First-principles data

1. PSF3 [Pmn21], at 8 GPa: rev-vdW-DF2 orientationally averaged effective hole mass (harmonic average) 1.367 m0
2. KAg$_2$AuS$_2$ [C2/c]: r²SCAN orientationally averaged effective hole mass (harmonic average) 0.536 m0